Simulation summary

| Compound | Space group | Case | Method | Remark | Result | measured |
|---|---|---|---|---|---|---|
| the reaction SiH3CH3* → CH3* + SiH3* on Si-terminated PtSi(011) (axes b < a < c) | - | - | r²SCAN+rVV10//rev-vdW-DF2 | not checked against measurements | surface reaction energy ΔE, each adsorbate in its own cell -1.71 eV | - |
| Σ19 (116)[1-10] symmetric tilt grain boundary in CsCl-type RhAl | - | - | DFT-r2SCAN | not checked against measurements | work of separation into two free surfaces 3.88 J/m^2 | - |
| TiN (100), bare | - | bis(cyclopentadienyl)dihydridomolybdenum adsorbed on a full inhibitor layer of butanethiol (bound by BuSH → C4H9S* + ½ H2; 5.6 per nm²), 1.78 nm² cell, gas at 10 Pa | transition-state theory on r²SCAN+rVV10 | not checked against measurements; the reference layer relaxed to a lower form; with estimated vibrations | log10 of the equilibrium fractional coverage of the molecular (non-dissociated) precursor state at 250 °C, ignoring its reactions -10.2 | - |
| substitutional O at the B site with an adjacent H adatom in a freestanding h-BN monolayer | - | - | r²SCAN+rVV10 + spin-orbit coupling | the electrons may not be bound; the conduction band edge is a weakly bound state; such values missed their lab check | transition level ε(1-/2-) measured down from the CBM -0.67 eV | - |
| wurtzite AlN | P63mc | Mo on Al's site, with the pure elements as reservoirs | DFT-HSE06 | a hybrid suits this metal reservoir poorly; not checked against measurements | formation energy for E_F in the middle of the band gap 4.56 eV; lowest-formation-energy charge state at midgap 1 e; charge-state +3 formation energy (E_F at the VB maximum) -0.90 eV; charge-state +2 formation energy (E_F at the VB maximum) 0.14 eV; charge-state +1 formation energy (E_F at the VB maximum) 1.76 eV; charge-state 0 formation energy (E_F at the VB maximum) 5.52 eV | - |
| gaseous Ti(OtBu) | - | name: (tert-butoxo)titanium | ωB97M-V//ωB97X-D3(BJ) | a ground state's spin is unsure | multiplicity of the most stable spin state 2 | - |
| an interstitial O2 molecule in amorphous Ga-Zn oxide (Ga:Zn = 1:5) | - | mean over sites beside voids | HISS | a learned potential made the glass; not checked against measurements, and a related check on crystals missed | transition level ε(0/2-) measured down from the CBM 1.31 eV; transition level ε(0/1-) measured down from the CBM 1.43 eV; transition level ε(1-/2-) measured down from the CBM 1.12 eV | - |
| ScNiC2 | P4/nmm | r2SCAN structure | r²SCAN + Boltzmann transport with a constant mean free path | this method missed its lab check; the mean Hall coefficient's sign depends on the scattering that is assumed | ordinary Hall coefficient for B ∥ a and ω_cτ ≪ 1 at 295 K (R_H < 0 for electrons) -0.015 ×10⁻¹⁰ m³/C; normal Hall coefficient at 295 K in a weak magnetic field parallel to c (negative for n-type conduction) 0.487 ×10⁻¹⁰ m³/C; direction-averaged ordinary low-field Hall coefficient R_H at 295 K (negative for electrons) 0.153 ×10⁻¹⁰ m³/C | - |
| gaseous Ti(O)H | - | name: hydridooxotitanium | B2GP-PLYP-D3(BJ)//ωB97X-D3(BJ) | not checked against measurements | IP_vert 7.77 eV; AIE 7.45 eV; vertical EA 0.97 eV; EA (adiabatic) 1.07 eV; E(neutral) − E(anion) at the anion's equilibrium geometry 1.07 eV | - |
| otherwise H-passivated 4H-SiC(0001) surface with bilayer-high steps | - | reaction C2H5* → H* + C2H4(g) (β-hydride elimination; the group's β H atom goes to the C atom that bore the alkyl) at two neighbouring atoms of a step's edge (C-C2H5 and C-H), 2.62 nm² cell | r²SCAN+rVV10 | not checked against measurements | energy change of reaction, final state = separated products 0.54 eV; reaction energy to the adsorbed products, before desorption 0.29 eV; E_des (product) 0.24 eV | - |
| dissociative electron attachment to gas-phase TaOI2 yielding TaOI⁻ + I | - | - | r²SCAN-D4//ωB97X-D3(BJ) | not checked against measurements; includes a large, rough spin-orbit shift | thermochemical onset at 0 K 1.99 eV | - |
| a-SiO2 with an OH site density of 4.1 sites/nm² | - | reaction O-H* + RuCp2 → O-Ru(C5H5)* + CpH (RuCp2 = bis(cyclopentadienyl)ruthenium) at a full inhibitor layer of bis(dimethylamino)dimethylsilane (bound by SiMe2(NMe2)2 + H* → SiC4H12N* + C2H7N; 2.1 per nm²), 1.45 nm² cell | optB88-vdW//r²SCAN+rVV10 | not checked against measurements; one patch of a glass that a learned potential made; the slab has a lower form | reaction energy from the separated reactants to the adsorbed products 0.75 eV | - |
| amorphous oxide with a metal composition of In:Ga:Zn = 3:1:1 | - | O atom (bonded to 2 In and 2 Ga; 3.95 Å from the defect) at interstitial H (charge +1; as a hydroxyl; nearest metals Ga at 2.5 Å, Zn at 2.6 Å, In at 2.7 Å, In at 2.9 Å and In at 3.1 Å) | HSE06 on r²SCAN geometries | such values missed their lab check; a learned potential made the glass | oxygen-17 quadrupolar coupling C_Q 4.28 MHz | - |
| clean TaC(100) surface with an adsorbed Ti_5 cluster | - | lowest form found, unreacted with the surface | DFT-PBEsol | the same calculation in r2SCAN+rVV10 missed its lab check | E_b/n relative to isolated adatoms (positive = attractive) 0.99 eV; energy required to detach a single atom from the cluster onto the bare surface as an isolated adatom 0.85 eV; excess energy per atom relative to the bulk metal 0.50 eV; E_b = (E_slab + n E_atom − E_cluster/slab)/n 5.32 eV; fragmentation energy, N → 3 + 2 atoms, both fragments adsorbed 1.72 eV | - |
| amorphous In-Ga-Zn oxide (In:Ga:Zn = 2:1:1) | - | In atom (bonded to 5 O; 3.71 Å from the defect) at interstitial H (charge +1; as a hydroxyl; nearest metals In at 2.7 Å, In at 2.7 Å, In at 2.8 Å, In at 3.2 Å and Ga at 3.4 Å) | HSE06 on r²SCAN geometries | such values missed their lab check, which had only other elements; a learned potential made the glass | C_Q(¹¹⁵In) 180 MHz | - |
| sublimation Al2(C7H17N2)2H4(s) → Al2(C7H17N2)2H4(g) (C7H17N2 has SMILES CN(C)CC(C)(C)C[NH-]) | - | molecular crystal, space group P21/c, 2 formula units per primitive cell, hypothetical packing copied from the Ga analogue | PBE0-D4//rev-vdW-DF2 | the same calculation in rev-vdW-DF2 missed its lab check on differences between like compounds | electronic sublimation energy (no vibrational corrections) 80.0 kJ mol⁻¹; approximate solid-to-gas enthalpy change at 298 K (static energy change − 2RT) 75.0 kJ mol⁻¹; D4 vdW part of the vibrationless sublimation energy 117.3 kJ mol⁻¹ | - |
| gaseous HfEtCl⁻ | - | anion of: chloro(ethyl)hafnium | ωB97M-V//ωB97X-D3(BJ) | - | multiplicity of the most stable spin state 2 | - |
| Mo(110)-supported Rh2 cluster | - | lowest flat-lying form | r²SCAN+rVV10 | - | shortest Rh-Rh bond length in the cluster 2.83 Å; nearest-neighbour distance to surface Mo 2.40 Å; Q_Bader of the cluster -1.24 e; net spin magnetization of the cluster by Hirshfeld partitioning 0.0 μ_B; E_adh (vs. isolated cluster at its as-adsorbed geometry, positive if bound) 10.38 eV | - |
| H at an interstitial site in amorphous InGaZnO4 formed by cooling at 3 K/ps | - | - | DFT-HSE06 | a learned potential made the glass; not checked against measurements; in r2SCAN it would probably ionise first at some sites | spread (1σ) over sites in the smallest single-hop diffusion barrier of H among the cations, charge state -1 0.36 eV | - |
| amorphous Al2O3 with F (rearranged, 5.4 O replaced per nm², 2 F added per O removed) | - | removal of one surface atom as AlF3(g), 1.11 nm² cell | r²SCAN+rVV10 | not checked against measurements; a rebuilt layer, which a real surface needn't reach; an upper bound; one patch of a glass that a learned potential made | ΔE_removal at the most favorable site found, with any ligands drawn from the surface 3.76 eV | - |
| amorphous In-Ga-Zn oxide (In:Ga:Zn = 3:1:2) | - | Zn atom (bonded to 4 O; 3.52 Å from the defect) at an O vacancy holding two H (charge +2; as one H on metal and a hydroxyl; the missing O was bonded to 1 In, 1 Ga and 2 Zn; nearest metals Zn at 1.7 Å, Ga at 2.0 Å, Zn at 2.1 Å, In at 3.0 Å and Ga at 3.4 Å) | HSE06 on r²SCAN geometries | such values missed their lab check; a learned potential made the glass; includes a lasting rearrangement of the glass | ⁶⁷Zn C_Q 20.9 MHz | - |
| hydroxylated monoclinic ZrO2(-111) surface (4.5 bridging OH/nm²) | - | surface Zr atom (bonded to 6 O, and to N of the adsorbate; 1.5 Å below the adsorbate-free surface's top heavy atom; one of 2 alike) beside the adsorbed product of the step O-H* + Zr(NMe2)4 → O-Zr(NMe2)3* + HNMe2, coverage 0.75 per nm² | HSE06 ΔSCF on r²SCAN+rVV10 geometries | its lab check passed, but had no case like this; its calibration, in a metal, may not carry over; the product may have lower forms; less sure for a transition metal in a compound | binding energy E_b of the zirconium 3d5/2 level with respect to the vacuum level of the surface without adsorbates (calibrated to one measured line) 186.06 eV | - |
| Rh | Fm-3m | randomly placed interstitial O atoms, 2.9 per 100 lattice sites, atoms at rest, averaged over directions | PBEsol + Kubo-Greenwood | not checked against measurements | ρ_res 10.9 uOhm cm; residual resistivity per unit defect concentration 3.8 μΩ cm per % of sites | - |
| a single Ir adatom on bare RuAl(110) | - | - | rev-vdW-DF2 | the same calculation in r2SCAN+rVV10 missed its lab check on metal adatoms | adatom binding energy relative to the free atom (negative = bound) -6.353 eV | - |
| tantalum (Ta) | Im-3m, #229 | (320) slab, unreconstructed, vicinal to (110) | r²SCAN+rVV10 on rescaled PBEsol geometries | not checked against measurements | work function Φ 4.47 eV | Ta (Im-3m): work function 4.25 eV (thermionic) |
| the aqueous oxidation of the Ge-H bond of GeH(GeH3)2-H (a cluster model of germanium) by ClO⁻ | - | 3 further explicit waters, etchant at 1 mol/L, one-step oxidation | ωB97M-V/SMD//B3LYP-D4 | this method missed its lab check | reactant complex (RC) electronic energy relative to infinitely separated reactants -25.8 kJ mol⁻¹; electronic energy of the transition state relative to the separated reactants (Ge-O forms, H-O forms, Ge-H breaks and O-Cl breaks) 66.2 kJ/mol; electronic energy of the exit-channel complex relative to the separated-reactant asymptote -392.4 kJ mol⁻¹ | - |
| Se-substitutional Hf in freestanding ML 2H-WSe2 | - | - | rev-vdW-DF2 | not checked against measurements | formation energy when neutral (from hcp Hf and solid Se) 2.89 eV | - |
| HF-modified GaN(0001) (1.0 HF adsorbed per nm², top Ga initially 75% OH-capped and 25% H2O-capped) | - | 1.05 nm² cell | r²SCAN+rVV10 | from a provisional projection; the polar slab has an unscreened field; the starting surface has a lower form | pre-modification mean ICOHP of the back bonds to N that survive, at surface Ga that becomes bonded to 1 added F -5.59 eV; average Ga-N back-bond ICOHP after surface modification (unbroken bonds, surface Ga with 1 added F) -5.69 eV | - |
| atomic F adsorbed on Ir(111) precovered with 7.8 F per nm² | - | 1.03 nm² cell | rev-vdW-DF2 | - | nearest surface Ir distance from adsorbate F 1.93 Å | - |
| RhSi | Pnma | Rh on Si's site paired with one Si vacancy | RPBE | not checked against measurements | E_bind (Si vacancy and Rh on Si's site, positive = bound) 0.50 eV | - |
| bixbyite indium oxide | Ia-3, #206 | point defect Cu_{In}, charge 0, spin 1, on the In site with 6 O at a mean 2.18 Å, about S6 symmetry, nucleus: In with 6 O at 2.14 to 2.23 Å, 6.36 Å from the atom with the most spin, mean of 6 alike | PBEsol on HSE06 geometries | the sign means little, as η is near 1 | ¹¹⁵In nuclear quadrupole coupling constant 99.9 MHz | - |
| Nb | Im-3m | Ge migration by the vacancy mechanism, path: the lowest for long-range travel, on Nb's site, paired with a vacancy of Nb | DFT-PBEsol | this method makes the host too soft in shear; an unconfirmed saddle; this method missed its lab check | migration barrier at a hydrostatic volumetric strain of -1.5% 0.637 eV; migration barrier at a hydrostatic volumetric strain of +1.5% 0.569 eV; lowest migration barrier over all orientations under -2% biaxial strain in the (110) plane 0.611 eV; lowest migration barrier over all orientations under +2% biaxial strain in the (110) plane 0.591 eV; migration energy at -1% strain under uniaxial stress along [100], most favorable orientation 0.622 eV; migration energy at +1% strain under uniaxial stress along [100], most favorable orientation 0.619 eV | - |